RPBE run on interstitially H-doped Σ9 (114)[1-10] symmetric tilt GB of bcc Mo, 1 H atom per 0.21 nm² of GB, loaded normal to the GB at 0 K, lateral dimensions fixed, 36-site bicrystal, minimum width 4.5 Å, GB spacing 14 Å, strain relative to the clean bicrystal length, tension positive finished: axial stress at an applied strain of 0% = -1.7 GPa, axial stress at an applied strain of 3% = 8.0 GPa, axial stress at an applied strain of 6% = 15.7 GPa, axial stress at an applied strain of 9% = 21.4 GPa, axial stress at an applied strain of 12% = 25.0 GPa, axial stress at an applied strain of 12.75% = 25.4 GPa
r2SCAN meta-GGA run on Σ11 (113)[1-10] symmetric tilt grain boundary in fcc Cu, loading along the GB normal at 0 K, no Poisson relaxation, 22-site bicrystal cell, narrowest dimension 2.5 Å, GB separation 12 Å, cutoff 450 eV, strain from clean bicrystal length L_0, σ > 0 in tension finished: axial stress at an applied strain of 18% = 21.4 GPa, axial stress at an applied strain of 21% = 22.3 GPa